Computed values

Crystal & Case & Functional & Remark & Result \\
\hline
α-cristobalite SiO$_{2}$(101) with a surface F concentration of 4.9 × 10¹⁴ atoms/cm² & etch step (*O)2SiF2 + Cl2(g) → (*O)SiClF2 + *OCl (Cl2 breaking the Si-O back bond; once the site has reacted with 1 HF), lateral cell size: 1.63 nm² & HSE06-D3(BJ)//r2SCAN+rVV10 with a ωB97M-V cluster correction & r2SCAN+rVV10 missed its lab check on barriers; a higher saddle may lie on the way; a lower path may exist & barrier height ΔE‡ above the adsorbed pre-reaction complex 3.36 eV; transition-state energy minus the sum of the isolated reactant energies 3.10 eV; backward activation energy E$_{a}$,b 1.98 eV; overall reaction barrier, taken as the greatest climb from any state to one after it 3.36 eV \\
Si(111), with one H on each top Si atom & etch step (*Si)3Si(OCH3) + HF(g) → (*Si)2SiF(OCH3) + *SiH (HF breaking the Si-Si back bond), 1.15 nm² cell & RPBE//r2SCAN+rVV10 & r2SCAN+rVV10 missed its lab check on barriers & barrier height ΔE‡ above the adsorbed pre-reaction complex 2.01 eV; transition-state energy minus the sum of the isolated reactant energies 1.83 eV; backward activation energy E$_{a}$,b 1.86 eV \\
Ge(110), with one H on each top Ge atom & etch step (*Ge)(*GeH)2GeF + H2O(g) → (*GeH)2GeF(OH) + *GeH (H2O breaking the Ge-Ge back bond), 1.36 nm² cell & HSE06-D3(BJ)//r2SCAN+rVV10 with a ωB97M-V cluster correction & r2SCAN+rVV10 missed its lab check on barriers & barrier height ΔE‡ above the adsorbed pre-reaction complex 1.59 eV; transition-state energy minus the sum of the isolated reactant energies 1.32 eV; backward activation energy E$_{a}$,b 1.01 eV \\
β-Si$_{3}$N$_{4}$(0001) terminated with 6.0 NH$_{2}$ and 6.0 NH groups per nm² & reaction N-Ta(NH2)(NMe2)3* + NH3 → N-Ta(NH2)2(NMe2)2* + HNMe2 (co-reactant's ligand exchange; following N-H* + Ta(NMe2)5 → N-Ta(NMe2)4* + HNMe2 and then N-Ta(NMe2)4* + NH3 → N-Ta(NH2)(NMe2)3* + HNMe2; the grafted Ta is bonded to one NH of the surface), computational cell spanning 1.50 nm^2 & r2SCAN+rVV10 & this method missed its lab check on barriers & intrinsic activation energy (adsorbed state to transition state) 0.83 eV; energy of the activated complex with the isolated reactants taken as zero 0.34 eV; reverse energy barrier from the product state before desorption 0.38 eV; overall barrier height including desorption, max(E$_{j}$ − E$_{i}$) over all states i and later states j 0.83 eV \\